First-principles data

We ran MACE-MPA-0 (machine-learned potential) on SrPbSn₂O₆ (R3, no. 146) and found that its shear modulus (Hill average) is 37.71 GPa, its Young's modulus (Hill average) is 99.56 GPa, its highest zone-centre vibration of the computed cell is 558.0 cm⁻¹, its Poisson's ratio (Hill average) is 0.320, its longitudinal speed of sound in a polycrystal is 4.634 km/s and its transverse speed of sound in a polycrystal is 2.384 km/s. We ran PET-MAD-S 1.6 (machine-learned potential) on Sr3CaO4 (Cmmm) and found that its shear modulus (Hill average) is 62.07 GPa, its Young's modulus (Hill average) is 152.3 GPa, its Poisson's ratio (Hill average) is 0.227, its longitudinal speed of sound in a polycrystal is 6.151 km/s, its transverse speed of sound in a polycrystal is 3.657 km/s and its elastic Debye temperature is 474.4 K. When Ag₂CuAl (P4mm, no. 99) is calculated with PET-MAD-S 1.6 (machine-learned potential) (remark: doubtful: it relaxed to a cell whose proportions differ from the given one's by over 8%), the shear modulus (Hill average) is 32.70 GPa, the Young's modulus (Hill average) is 88.22 GPa, the elastic constant C11 is 140.7 GPa, the elastic constant C12 is 70.34 GPa, the elastic constant C13 is 91.70 GPa and the elastic constant C33 is 98.03 GPa. We ran LDA on Al2Se5 (I4/m) and found that its shear modulus (Hill average) is 25.43 GPa, its Young's modulus (Hill average) is 59.48 GPa, its elastic constant C11 is 63.59 GPa, its elastic constant C12 is -4.33 GPa, its elastic constant C13 is 16.52 GPa and its elastic constant C33 is 104.2 GPa. We ran PET-OMat-S (machine-learned potential) on MoCoRh₅Pb (Pmmm, no. 47) and found that its shear modulus (Hill average) is 98.27 GPa, its Young's modulus (Hill average) is 251.4 GPa, its Poisson's ratio (Hill average) is 0.279, its longitudinal speed of sound in a polycrystal is 5.118 km/s, its transverse speed of sound in a polycrystal is 2.833 km/s and its elastic Debye temperature is 382.2 K. We ran MACE-MPA-0+D3(BJ) (machine-learned potential) on Mg₂Zn₃Se₃Te₂ (R3m, no. 160) and found that its shear modulus (Hill average) is 16.55 GPa, its Young's modulus (Hill average) is 44.71 GPa, its elastic constant C11 is 77.19 GPa, its elastic constant C12 is 36.99 GPa, its elastic constant C13 is 31.60 GPa and its elastic constant C33 is 94.35 GPa. When Mg₂NbRh₄In (P4/mmm, no. 123) is calculated with PBEsol, the shear modulus (Hill average) is 70.94 GPa, the Young's modulus (Hill average) is 187.2 GPa, the elastic constant C11 is 275.9 GPa, the elastic constant C12 is 97.06 GPa, the elastic constant C13 is 151.2 GPa and the elastic constant C33 is 205.1 GPa. We ran PET-OMat-S (machine-learned potential) on InSiCN (P3m1, no. 156) and found that its shear modulus (Hill average) is 106.3 GPa, its Young's modulus (Hill average) is 260.1 GPa, its elastic constant C11 is 290.8 GPa, its elastic constant C12 is 82.81 GPa, its elastic constant C13 is 66.76 GPa and its elastic constant C33 is 405.5 GPa. We ran PBEsol on Li2HgSiSSe3 (Cm) and found that its shear modulus (Hill average) is 15.22 GPa, its Young's modulus (Hill average) is 40.39 GPa, its Poisson's ratio (Hill average) is 0.327, its longitudinal speed of sound in a polycrystal is 3.552 km/s and its transverse speed of sound in a polycrystal is 1.801 km/s. We ran PBEsol on KMgBO₃ (C2/c, no. 15) and found that its shear modulus (Hill average) is 40.91 GPa, its Young's modulus (Hill average) is 103.5 GPa, its Poisson's ratio (Hill average) is 0.265, its longitudinal speed of sound in a polycrystal is 6.623 km/s and its transverse speed of sound in a polycrystal is 3.747 km/s. When Mg₂PH (R3̄m, no. 166) is calculated with vdW-DF, the shear modulus (Hill average) is 24.77 GPa, the Young's modulus (Hill average) is 62.49 GPa, the elastic constant C11 is 92.21 GPa, the elastic constant C12 is 16.27 GPa and the elastic constant C13 is 20.27 GPa. We ran PBEsol on In₃Ga₂P₂Sb₃ (R3m, no. 160) and found that its shear modulus (Hill average) is 24.89 GPa, its Young's modulus (Hill average) is 64.42 GPa, its elastic constant C11 is 85.06 GPa, its elastic constant C12 is 36.48 GPa, its elastic constant C13 is 30.83 GPa and its elastic constant C33 is 104.0 GPa. We ran PET-OMAD-S (machine-learned potential) on V₅Zn (Cmmm, no. 65) and found that its shear modulus (Hill average) is 48.17 GPa, its Young's modulus (Hill average) is 131.3 GPa, its Poisson's ratio (Hill average) is 0.363, its longitudinal speed of sound in a polycrystal is 5.733 km/s, its transverse speed of sound in a polycrystal is 2.656 km/s and its elastic Debye temperature is 379.1 K. When Al₂O₃ (Pnnm, no. 58) is calculated with PBEsol, the shear modulus (Hill average) is 38.43 GPa, the Young's modulus (Hill average) is 96.15 GPa, the Poisson's ratio (Hill average) is 0.251, the longitudinal speed of sound in a polycrystal is 6.811 km/s and the transverse speed of sound in a polycrystal is 3.927 km/s. In the lab, Al2O3 (corundum, R-3c) shows a shear modulus of 163 GPa (polycrystal, 298 K). In the lab, Al2O3 (hexagonal, R-3c) shows a Poisson's ratio of 0.27 (single crystal). In the lab, Al2O3 (phase not stated) shows a Young's modulus of 400 GPa (fiber) and a longitudinal speed of sound of 10822 m/s, or 10.822 km/s (ceramic). In the lab, Al2O3 (sapphire, R-3c) shows a transverse speed of sound of 6.42 km/s. We ran PBEsol on Hg₄Sn₃PbS₄ (P3m1, no. 156) and found that its shear modulus (Hill average) is 11.01 GPa, its Young's modulus (Hill average) is 29.28 GPa, its elastic constant C11 is 46.33 GPa, its elastic constant C12 is 14.76 GPa, its elastic constant C13 is 24.64 GPa and its elastic constant C33 is 36.72 GPa. We ran MACE-MPA-0 (machine-learned potential) on LuIr₂Al₃ (P6/mmm, no. 191) and found that its shear modulus (Hill average) is 63.87 GPa, its Young's modulus (Hill average) is 165.8 GPa, its elastic constant C11 is 206.4 GPa, its elastic constant C12 is 93.22 GPa, its elastic constant C13 is 91.90 GPa and its elastic constant C33 is 276.6 GPa. We ran MACE-MPA-0 (machine-learned potential) on ZrCu₂Ge (P6₃/mmc, no. 194) and found that its shear modulus (Hill average) is 41.69 GPa, its Young's modulus (Hill average) is 113.8 GPa, its elastic constant C11 is 193.2 GPa, its elastic constant C12 is 148.6 GPa, its elastic constant C13 is 83.54 GPa and its elastic constant C33 is 240.4 GPa. When Y₃InAg₂ (P3̄m1, no. 164) is calculated with PET-OMAD-S (machine-learned potential), the shear modulus (Hill average) is 24.24 GPa, the Young's modulus (Hill average) is 64.80 GPa, the highest zone-centre vibration of the computed cell is 166.7 cm⁻¹, the energy of mixing from YAg and YIn in the Pm-3m structure is -4.663 meV/atom, the Poisson's ratio (Hill average) is 0.337 and the longitudinal speed of sound in a polycrystal is 3.771 km/s. When Zn₂LaInSi (I4mm, no. 107) is calculated with PET-OMat-S (machine-learned potential), the shear modulus (Hill average) is 24.66 GPa, the Young's modulus (Hill average) is 65.90 GPa, the elastic constant C11 is 106.2 GPa, the elastic constant C12 is 41.99 GPa, the elastic constant C13 is 53.79 GPa and the elastic constant C33 is 90.71 GPa. We ran PBEsol on Hf₂ZrTiO₈ (Cmmm, no. 65) and found that its shear modulus (Hill average) is 104.6 GPa, its Young's modulus (Hill average) is 271.4 GPa, its Poisson's ratio (Hill average) is 0.297, its longitudinal speed of sound in a polycrystal is 7.075 km/s and its transverse speed of sound in a polycrystal is 3.801 km/s. When MoNi4 (R-3m) is calculated with MACE-MPA-0 (machine-learned potential), the shear modulus (Hill average) is 76.29 GPa, the Young's modulus (Hill average) is 204.7 GPa, the elastic constant C11 is 330.0 GPa, the elastic constant C12 is 181.5 GPa, the elastic constant C13 is 134.6 GPa and the elastic constant C33 is 378.2 GPa. Experiment gives Ni0.8Mo0.2 (alloy, Fm-3m) a Young's modulus of 189 GPa (film, electrodeposited, 29 wt% Mo, about 6 nm grains, nanoindentation). We ran PBEsol on ZnHg4S4Te (I-4) and found that its shear modulus (Hill average) is 17.31 GPa, its Young's modulus (Hill average) is 47.23 GPa, its elastic constant C11 is 76.91 GPa, its elastic constant C12 is 45.04 GPa, its elastic constant C13 is 51.06 GPa and its elastic constant C33 is 71.99 GPa. When Be₂Zn₂TeS₃ (Pm, no. 6) is calculated with PBEsol, the shear modulus (Hill average) is 42.10 GPa, the Young's modulus (Hill average) is 106.7 GPa, the highest zone-centre vibration of the computed cell is 574.4 cm⁻¹, the energy of mixing from BeZnTe2 and BeZnS2 in the Pmn21 structure is 46.15 meV/atom, the Poisson's ratio (Hill average) is 0.268 and the longitudinal speed of sound in a polycrystal is 5.627 km/s. We ran SevenNet-l3i5 (machine-learned potential) on ZnSc₂O (R3m, no. 160) and found that its shear modulus (Hill average) is 58.26 GPa, its Young's modulus (Hill average) is 153.7 GPa, its elastic constant C11 is 236.9 GPa, its elastic constant C12 is 140.5 GPa, its elastic constant C13 is 84.35 GPa and its elastic constant C33 is 199.8 GPa. We ran PET-OMAD-S (machine-learned potential) on MgTl₂Se₄ (P4̄2m, no. 111) and found that its shear modulus (Hill average) is 13.73 GPa, its Young's modulus (Hill average) is 35.29 GPa, its elastic constant C11 is 41.79 GPa, its elastic constant C12 is 26.39 GPa, its elastic constant C13 is 21.34 GPa and its elastic constant C33 is 30.69 GPa. When Al₄C₂SSe (I4̄, no. 82) is calculated with PET-OMAD-S (machine-learned potential), the shear modulus (Hill average) is 63.09 GPa, the Young's modulus (Hill average) is 158.6 GPa, the elastic constant C11 is 167.4 GPa, the elastic constant C12 is 73.85 GPa, the elastic constant C13 is 84.68 GPa and the elastic constant C33 is 158.1 GPa. We ran r²SCAN on calcite-type CdCO₃ (1.5 GPa) and found that its shear modulus (Hill average) is 37.13 GPa, its Young's modulus (Hill average) is 100.5 GPa, its elastic constant C11 is 206.6 GPa, its elastic constant C12 is 109.5 GPa and its elastic constant C13 is 89.81 GPa. We ran PET-OMAD-S (machine-learned potential) on Zr₂InZn₆ (P6/mmm, no. 191) and found that its shear modulus (Hill average) is 36.07 GPa, its Young's modulus (Hill average) is 95.05 GPa, its elastic constant C11 is 157.5 GPa, its elastic constant C12 is 59.58 GPa, its elastic constant C13 is 71.69 GPa and its elastic constant C33 is 89.64 GPa. We ran PBEsol on CaMoN₂ (P6₃/mmc, no. 194) and found that its shear modulus (Hill average) is 162.4 GPa, its Young's modulus (Hill average) is 396.5 GPa, its elastic constant C11 is 441.5 GPa, its elastic constant C12 is 154.8 GPa, its elastic constant C13 is 109.1 GPa and its elastic constant C33 is 503.2 GPa. When Ge₂Sn₄SiC (Amm2, no. 38) is calculated with PET-MAD-S 1.6 (machine-learned potential), the shear modulus (Hill average) is 26.72 GPa, the Young's modulus (Hill average) is 69.54 GPa, the highest zone-centre vibration of the computed cell is 518.8 cm⁻¹, the Poisson's ratio (Hill average) is 0.301, the longitudinal speed of sound in a polycrystal is 4.139 km/s and the transverse speed of sound in a polycrystal is 2.208 km/s. We ran SevenNet-0+D3(BJ) (machine-learned potential) on Zn₂SeCl₂ (P3̄m1, no. 164) and found that its shear modulus (Hill average) is 13.76 GPa, its Young's modulus (Hill average) is 36.33 GPa, its elastic constant C11 is 79.43 GPa, its elastic constant C12 is 40.37 GPa, its elastic constant C13 is 13.67 GPa and its elastic constant C33 is 39.28 GPa. We ran PET-OMAD-S (machine-learned potential) on Pd₃AgCu₂ (P4/mmm, no. 123) and found that its shear modulus (Hill average) is 40.85 GPa, its Young's modulus (Hill average) is 112.8 GPa, its elastic constant C11 is 191.8 GPa, its elastic constant C12 is 126.0 GPa, its elastic constant C13 is 153.3 GPa and its elastic constant C33 is 164.4 GPa.